Calculations on a 2 QL α-In2Se3 film (AbBcA BaCcB from bottom to top, four-coordinate sides on the outside) (sites lettered from the bottom, anions in capitals, doped by two symmetric gates, carriers at 300 K, atoms held fixed) with LDA (remark: not checked against measurements) yield a share of the conduction electrons in layer 1 from the bottom at n2D = 0.3×10¹³ cm⁻² of 0.48, a share of the conduction electrons in layer 2 from the bottom at n2D = 0.3×10¹³ cm⁻² of 0.52, a share of the conduction electrons in layer 1 from the bottom at n2D = 1×10¹³ cm⁻² of 0.48, a share of the conduction electrons in layer 2 from the bottom at n2D = 1×10¹³ cm⁻² of 0.52, a share of the conduction electrons in layer 1 from the bottom at n2D = 3×10¹³ cm⁻² of 0.48 and a share of the conduction electrons in layer 2 from the bottom at n2D = 3×10¹³ cm⁻² of 0.52. With r2SCAN+rVV10, we obtain for an antiparallel bilayer of PtS2 in AbC AcB stacking (sites lettered from the bottom, anions in capitals, doped by two symmetric gates, carriers at 300 K, atoms held fixed) (remark: not checked against measurements) a share of the conduction electrons in layer 1 from the bottom at n2D = 0.3×10¹³ cm⁻² of 0.40, a share of the conduction electrons in layer 2 from the bottom at n2D = 0.3×10¹³ cm⁻² of 0.60, a share of the conduction electrons in layer 1 from the bottom at n2D = 1×10¹³ cm⁻² of 0.41, a share of the conduction electrons in layer 2 from the bottom at n2D = 1×10¹³ cm⁻² of 0.59, a share of the conduction electrons in layer 1 from the bottom at n2D = 3×10¹³ cm⁻² of 0.42 and a share of the conduction electrons in layer 2 from the bottom at n2D = 3×10¹³ cm⁻² of 0.58.